Simulation summary

- monoclinic Fe4B3 (space group C2/c): DFT (PBEsol) atomic volume 8.2 Å³/atom
- orthorhombic HfZr2N3 (space group Immm), -1% biaxial strain in the (100) plane: optB88-vdW D(E) averaged from about 0.2 eV below to about 0.2 eV above E_F 0.316 states/eV per atom
- tetragonal MgIn (space group P4/mmm), +2% biaxial strain in the (110) plane: AM05 D(E) averaged from about 0.2 eV below to about 0.2 eV above E_F 0.406 states/eV per atom, average electron speed at the Fermi level 12.77 10⁵ m/s, strain energy per atom 5.412 meV/atom, mean in-plane normal stress in the tension-positive convention 1.756 GPa
- trigonal ordered ScTe0.5Se0.5 (space group P3m1): r2SCAN meta-GGA (remark: doubtful: it includes the strain energy of another functional's geometry) E_f -1.40 eV/atom